YAuZn2Ge (space group I4mm)
functional: PET-OMat-S (machine-learned potential)
volume: 19.2 Å³ per atom

BeHF (space group I212121)
functional: r2SCAN+D3(BJ)
volume: 9.9 Å³ per atom

BaCaGa (space group P-1)
functional: DFT (r2SCAN)
volume: 36.1 Å³ per atom

BaMg2P2 (space group Fddd)
functional: DFT (r2SCAN)
volume: 25.3 Å³ per atom